Simulation summary

We ran RPBE ΔSCF on r²SCAN+rVV10 geometries on a surface Cu atom (bonded to 12 Cu, and to N of the adsorbate; 1.7 Å below the adsorbate-free surface's top heavy atom) beside adsorbed atomic N on bare (100)-oriented copper surface (surface coverage 0.99 nm⁻²) and found that its Cu 2p3/2 core-level binding energy relative to EF (calibrated against one experimental peak) is 932.70 eV and its Cu 2p3/2 relative binding energy (substrate line set to zero) is -0.11 eV.